Simulation summary

O vacancy near the interface of amorphous Al$_2$O$_3$ on bixbyite In$_2$O$_3$(001), 0.1 Å into the a-Al$_2$O$_3$ from interface 1 by HSE06 (remark: one site in one model; a metastable level; includes a wider rearrangement of the stack; this method missed its lab check) -> E(+1/0) − E$_V$ in bixbyite In$_2$O$_3$ 2.51 eV